DFT results

| formula | case | functional | remark | shortest Si–Nb bond length between adsorbate and surface [Å] | shortest H–Nb bond length between adsorbate and surface [Å] | longest Si-H bond length in the adsorbate [Å] | Si–I bond length in the adsorbate [Å] |
|---|---|---|---|---|---|---|---|
| SiH2I adsorbed on Si-terminated NbSi2(10-12) precovered with 16.9 Nb per nm² | 1.53 nm² cell | rev-vdW-DF2 | an adsorbed state may be short-lived; the layer has a lower arrangement that the search missed; the layer is metastable | 2.58 | 1.94 | 1.67 | 2.51 |